{"compound": "c-BN", "system": "Co-on-B substitution (Co_B), charge +1, spin 1/2, about Cs symmetry, nucleus: Co with 4 N at 1.74 to 1.75 Å, part of the defect and with the most spin", "method": "DD-PBE0 on HSE06 geometries", "remark": "transition-metal guests' couplings missed their lab check; the orbital term is left out, and may be large", "one-third of the trace of the ⁵⁹Co hyperfine tensor [MHz]": -72.5, "b(⁵⁹Co) (defined by A∥ = a + 2b) [MHz]": -140}
{"compound": "AlSb (F-43m) with C on 3.12% of the Sb sites (5.4×10²⁰ cm⁻³)", "system": "periodic array of neutral dopants, at the undoped r2SCAN+rVV10 lattice", "method": "r2SCAN", "remark": "not checked against measurements", "spin–orbit coupling (SOC) contribution to the depth of EF below the valence band top for the pure host with rigid bands at the same hole density [eV]": 0.132}
{"compound": "the gas-phase dissociative electron attachment e⁻ + TiCl3(OAc) → TiCl3 + OAc⁻", "method": "CCSD(T)//ωB97X-D3(BJ)", "remark": "not checked against measurements; some of this molecule's thresholds have a large triples correction", "minimum energy thermochemically required for the reaction at 0 K [eV]": 1.08}
{"compound": "TS2 of Si-N scission by HF(aq) (silicon nitride modeled as the cluster Si(OH)3-NHSiH3)", "system": "1 further explicit water, etchant at 1 mol/L, associative path; at this point: Si-N breaks", "method": "ωB97M-V/SMD//B3LYP-D4", "WBI(Si–N_leaving)": 0.11, "q_IAO(central Si) [e]": 1.97, "IAO charge on the leaving N [e]": -1.01}
{"compound": "monoclinic ZrO2", "space_group": "P21/c", "system": "La on Zr's site next to Ta on Zr's site, charge +1, spin 1/2, about C1 symmetry, nucleus: Zr with 7 O at 2.01 to 2.71 Å, 2.71 Å from the atom with the most spin", "method": "PBEsol on HSE06 geometries", "remark": "a lower, rearranged state exists", "Voronoi atomic spin population ρ [electrons]": -0.008}
{"compound": "gaseous ScCl2(NHtBu)", "system": "name: (tert-butylamido)dichloroscandium", "method": "ωB97X-D3(BJ)", "zero-point energy EZP [eV]": 3.833}
{"compound": "first intermediate in the aqueous cleavage of the In-O bond of In(OH)2(H2O)-OIn(OH)2(H2O) (a cluster model of In2O3) by NH2OH (by its O)", "system": "3 further explicit waters, etchant at 1 mol/L, a path on which the metal first binds the new group; at this point: with the bond whole and a new group other than water on the metal", "method": "B3LYP-D4/C-PCM", "new-bond length d(In–N) [angstrom]": 2.351, "angle between the newly bound group and the leaving group at the reaction center [degrees]": 87}
{"compound": "ZnO", "space_group": "P63mc", "system": "Zn-site Na at a c-type TSD, pure screw, b = [0001] along its own line, minimum-energy core found, single defect in a cell 10.4 Å long along the line", "method": "HSE06 on r²SCAN geometries", "remark": "not checked against measurements", "most stable charge state at the dislocation core with the Fermi level at mid-gap [e]": -1, "ground-state charge of the defect in bulk material away from the dislocation, EF at the middle of the band gap [e]": -1, "(+1/-1) transition level above the bulk valence band maximum for the defect at the dislocation core [eV]": 1.13}
{"compound": "a single Ni adatom on Cu(100) under 3% of biaxial compression", "method": "transition-state theory on r²SCAN+rVV10", "remark": "not checked against measurements; the prefactor is assumed, and may be tenfold off", "exchange rate per path with a surface atom at 25 °C [s⁻¹]": 1.1e-05, "exchange rate per path with a surface atom at 100 °C [s⁻¹]": 0.036, "exchange rate per path with a surface atom at 250 °C [s⁻¹]": 360, "exchange rate per path with a surface atom at 400 °C [s⁻¹]": 60000}
{"compound": "porous organosilicate glass (SiCOH) with two methyl groups to three Si (modelled as Si27C18O45H54)", "system": "reaction Si-CH3 + HBr → Si-Br + CH4 of one molecule with one Si-CH3 bond, at one 1.84 Å bond picked for a low transition state, with the attacked Si bonded to 3 O and 1 C, and the leaving C to 3 H and 1 Si at angles of 111°, 111° and 111° to the bond", "method": "r²SCAN+rVV10", "remark": "not checked against measurements; the glass is a bond-switching model", "pre-reactive complex energy relative to the separated reactants (free molecule and empty glass) [eV]": -0.40}
{"compound": "gas-phase conversion of Ti(CH3)Cl3 to Ti(SiHCl2)(CH3)Cl2 via silylation by SiH2Cl2 with release of HCl", "method": "ωB97X-D3(BJ)", "singlet TS entropy relative to isolated reactants (T = 298 K, p = 1 bar) [J/(mol K)]": -172.4, "ΔZPVE from the separated reactants to the singlet TS [kJ mol⁻¹]": -1.3}
{"compound": "zinc-blende GaAs", "space_group": "F-43m", "system": "defect pair of a Ga-on-As antisite defect and a B-on-Ga substitution (Ga_As–B_Ga), charge +1, spin 1/2, about Cs symmetry, nucleus: B with 1 Ga at 2.09 Å and 3 As at 2.14 to 2.16 Å, part of the defect, 2.09 Å from the atom with the most spin", "method": "r²SCAN on HSE06 geometries", "remark": "probably depends on the cell's size", "e²qQ/h for ¹¹B [MHz]": -1.00, "Voronoi atomic spin population ρ [electrons]": -0.006}
{"compound": "interstitial H near the Al2SiO5/GaN(0001) interface", "system": "2.8 Å into a-Al2SiO5 from interface 2, N-face GaN(000-1)/a-Al2SiO5, bonded to 1 O for q = +1, to 1 Al for q = -1, EF = VBM of GaN, relative to H2 molecules", "method": "HISS", "remark": "one site in one model; its depth differs with its charge; not checked against measurements", "formation energy, charge state -1 [eV]": 3.56}
{"compound": "a shorted capacitor of polar (Pca21) Hf0.5Zr0.5O2 (111) between Pt(111) electrodes", "system": "6 cation planes thick, ordered alloy, fcc Pt strained to fit the film, abrupt single-domain model, polarization counted from cubic fluorite, with 1/2 O removed and 1/2 N added for each outermost cation at its top interface, polarized away from the top interface", "method": "RPBE on r²SCAN+rVV10 geometries", "remark": "not checked against measurements; an energy is sensitive to the k-mesh; an electrode reconstructed in the reference capacitor; includes any change in the interface's reconstruction", "energy change from the stoichiometric interface (relative to O2 and N2 at 0 K, uncorrected) [eV per O replaced]": 3.40}
{"compound": "deposition of W(s) from WF6(g) and 3/2 CH3OH(g), releasing 3/2 CO(g) and 6 HF(g)", "method": "rev-vdW-DF2", "remark": "this method missed its lab check, putting depositions too far uphill", "reaction energy (electronic) [eV]": 5.13, "reaction Gibbs energy at 200 °C with all gaseous species at partial pressures of 1 bar [eV]": 1.48, "reaction Gibbs energy at 300 °C with all gaseous species at partial pressures of 1 bar [eV]": 0.79, "reaction Gibbs energy at 400 °C with all gaseous species at partial pressures of 1 bar [eV]": 0.09}
{"compound": "V_O defect in the interface region of SiO2 on Si(001)", "system": "distance to interface 2 = 3.1 Å, in a-SiO2, Si coordination number 2", "method": "HISS", "remark": "one site in one model; its rebonding leaves an atom further out short of a bond; the defect moves or rebonds away from this site; the same calculation in HSE06 missed its lab check", "effective Hubbard correlation energy U of the defect at charge -1 [eV]": -0.41}
{"compound": "non-crystalline In-Zn oxide of metal composition In:Zn = 1:2", "system": "O atom (neighbours Zn at 2.05 Å (which has 5 O), In at 2.18 Å (5 O), In at 2.25 Å (6 O), In at 2.31 Å (5 O); 3.13 Å from the defect) at an O vacancy with one H 2.0 Å away (charge 0; as H on metal; the missing O was bonded to 2 In and 2 Zn; the metals nearest to the vacant site are Zn at 1.9 Å, In at 2.0 Å, In at 2.2 Å, Zn at 3.0 Å and Zn at 3.3 Å)", "method": "LAK on r²SCAN geometries", "remark": "not checked against measurements; a learned potential made the glass; it may ionize in a larger cell; this form is never the stable one in HSE06", "¹⁷O isotropic hfcc [MHz]": -38.5, "smallest-magnitude principal component of the oxygen-17 hyperfine interaction [MHz]": -30.7, "intermediate-magnitude principal value of the ¹⁷O hyperfine tensor [MHz]": -30.8, "oxygen-17 principal hyperfine parameter A of largest magnitude [MHz]": -53.9}
{"compound": "(0001)-oriented α-Al2O3 with a hydroxylated surface (15.3 bridging OH sites/nm²)", "system": "those unreacted O-H bonds that were held in place (16 per cell) around the step O-SiMe3* + AlMe3 → O-AlMe2* + SiMe4 (earlier: SiMe3(NMe2) binds at O-H and loses NMe2 as HNMe2), computational cell 1.4 nm² in area", "method": "finite-field PBEsol", "remark": "not checked against measurements; each bond is taken as a local mode", "sum of the infrared intensities of their stretching vibrations before the step, for light polarized along the surface normal [km/mol]": 69}
{"compound": "β-Ga2O3", "system": "defect pair of a vacant Ga site and a Hf-on-Ga substitution (Va_Ga–Hf_Ga), Ga sites with 4 O ligands, mean bond length 1.84 Å, and 4 O ligands, mean bond length 1.84 Å, net spin moment 2 μB when the charge is +2 and 1 μB when it is +1", "method": "DD-r²SCAN + one-dimensional multiphonon theory with HSE06 coupling", "remark": "one charge is never the lowest (negative U); the pair isn't bound at some charges; the carrier changes its orbital on the way; one vibration describes it poorly; from an extrapolated curve; other routes probably dominate; such values missed their lab check badly, and real capture can be far faster", "direct multiphonon electron capture cross-section at 300 K, charge state +2 [cm²]": 5.2e-18}
{"compound": "a-In–Ga–Zn–O with cation ratio In:Ga:Zn = 4:1:1", "system": "O atom (bonded to 3 In and 1 Zn; 2.82 Å from the defect) at an O vacancy with one H 4.2 Å away (charge -1; as H on metal; the missing O was bonded to 1 In and 2 Ga; the metals nearest to the vacant site are Zn at 1.7 Å, In at 1.8 Å, In at 2.3 Å, In at 2.4 Å and Ga at 3.5 Å)", "method": "r2SCAN", "remark": "not checked against measurements; a learned potential made the glass; metals trap two of the electrons, and in HSE06 such forms are almost never as stable as charge +1; without the cell's charged background, about 0.2 eV higher per unit of positive charge; with the core hole its sign may differ", "O 1s binding energy shift in the initial-state approximation, relative to the O mean in the pristine film [eV]": 0.20, "defect-induced initial-state shift in the O 1s binding energy of the same atom [eV]": 0.17}
{"compound": "bond cleavage in CH3CH(CH3)OH* to yield CH3CH(CH3)O* and H* on Rh(111) with an acetylacetonate adlayer of 1.9 ligands nm⁻²", "system": "1.57 nm² cell, acac: acetylacetonate", "method": "optB88-vdW//rev-vdW-DF2", "remark": "the same calculation in rev-vdW-DF2 missed its lab check on clean surfaces' barriers; the barrier may be too high, as the path starts above the reactants' lowest state; any barrier to entering the layer is left out", "apparent activation barrier, referenced to the gas-phase reactant [eV]": -0.08}
{"compound": "added Ti atom in a-Ru46W28N26", "system": "seeded in the largest open-volume sites and relaxed, site-averaged", "method": "r2SCAN", "remark": "a learned potential made the glass", "q_Bader(Ti) at the lowest-barrier saddle point [e]": 1.60, "Bader atomic volume of Ti at the saddle point of the lowest-barrier jump [Å³]": 8.8, "μ(Ti) at the saddle point, lowest-barrier hop [μ_B]": 0, "d_min(Ti–X), X = any atom, at the lowest-energy-barrier saddle point [angstrom]": 1.98}
{"compound": "AlSb", "space_group": "F-43m", "system": "Fe_Al at the Sb core of the 30° Shockley partial dislocation, Burgers vector 1/6⟨112⟩, line along ⟨110⟩, glide plane (111), core structure: glide set, with its core atoms paired along the line, one defect per 17.5 Å of line", "method": "r2SCAN", "remark": "this method missed its lab check in Si", "dislocation binding energy of the defect with charge 0, positive if attractive [eV]": 0.23}
{"compound": "a Ga vacancy with added H near the interface of Al2O3 on As-terminated In0.5Ga0.5As(001)", "system": "5.4 Å into the In0.5Ga0.5As from interface 1, the upper As-terminated (001) face of In0.5Ga0.5As against Al2O3", "method": "HSE06", "remark": "one site in one model; the defect moves or rebonds away from this site; includes a wider rearrangement of the stack; not checked against measurements", "passivation reaction energy relative to H2 molecules, with the Fermi level at In0.5Ga0.5As midgap (negative if exothermic) [eV]": 0.22}